amorphous SiO2 slab bearing 4.1 OH per square nanometer of surface, band of the Hf-O stretch of O bonded to C and Hf (mixed with the O-C stretch of CH3 bonded to O; one mode per cell) at the reacting site after the step O-H* + O-Hf(OMe)3* → (O)2Hf(OMe)2* + MeOH (earlier: Hf(OMe)4 monomer binds at O-H and loses OMe as MeOH), lateral cell size 1.5 nm² by r2SCAN+rVV10 (remark: not checked against measurements; one small patch, and a learned potential made the glass; the product may have lower forms) -> integrated IR absorption intensity per cell, polarised along the surface normal 46 km/mol